First-principles data

MoWN2 (P-3m1), +1.2% biaxial strain in the (0001) plane by SevenNet-l3i5 (machine-learned potential) → energy difference ΔE with respect to the unstrained lattice 4.876 meV/atom, mean in-plane stress σ∥ (positive = tensile) 6.065 GPa
Ti3SrBa2O9 (P3m1), +1.5% biaxial strain in the (001) plane, other dimensions held by MACE-MPA-0 (machine-learned potential) (remark: doubtful: the cells may differ in a second way, such as a distortion that only some of them made, so their differences needn't come from the stated change) → energy difference ΔE with respect to the unstrained lattice 4.633 meV/atom, mean in-plane stress σ∥ (positive = tensile) 3.782 GPa
2H-GaS, +4.5% biaxial strain in the (0001) plane by PBE+D3 → energy difference ΔE with respect to the unstrained lattice 31.71 meV/atom, mean in-plane stress σ∥ (positive = tensile) 4.867 GPa
Ba2ZrTiO6 (P4/mmm), -1.5% biaxial strain in the (001) plane by PET-OMat-S (machine-learned potential) → energy difference ΔE with respect to the unstrained lattice 6.509 meV/atom, mean in-plane stress σ∥ (positive = tensile) -5.049 GPa